Calculated properties

BEEF-vdW run on SrNa2SeS (C2/m) finished: energy of mixing from SrNa2S2 and SrNa2Se2 in the P-3m1 structure = 7.234 meV/atom